Compound, Space group, System, Theory, Remark, Conduction band minimum below the vacuum level [eV]
As2Sb2Br3Cl3I6, -, sheet, PBE0@PBE, doubtful, 3.31
ordered GaTe₀.₅Se₀.₅, "P6₃mc, hexagonal", "sheet, 3 layers", HSE06@PBE, doubtful, 3.55
HfSiC₂, "P3m1, trigonal", "(11-20)-oriented surface, 6.7 Å film", WC, -, 2.66
SnGeO4, -, "(001) film, about 8 Å thick ({101} on the underlying tetragonal axes), with Se for the outermost O", HSE, -, 5.14
GaAl₂InAs₃Sb, "Cm, monoclinic", "(010)-oriented surface, 6.2 Å film", DFT-LDA, -, 4.85
Si₃GeSn₂, "P3m1, trigonal", "(11-20)-oriented surface, 8.3 Å film, hydrogen-capped", GGA-PBE, -, 3.39
scheelite ZrGeO₄, -, "(001)-oriented surface, 5.3 Å film", HSE, -, 3.19
AlGa₂P₃, "Imm2, orthorhombic", "(100)-oriented surface, 11.7 Å film", DFT-LDA, -, 4.43
rhombohedral Al₄C₃, "R-3m, rhombohedral", "(11-20)-oriented surface, 5.0 Å film", PBE+D3(BJ), -, 4.30
GaS, "P-6m2, hexagonal", "sheet, 2 layers", HSE06@PBE, -, 3.61
Sc₄YN₅, "I4/mmm, tetragonal", "(110)-oriented surface, 4.6 Å film", GGA-PBEsol, -, 2.79
BaNCSCl, "P2₁/m, monoclinic", "(010)-oriented surface, 4.6 Å film", GGA-PBE, -, 2.21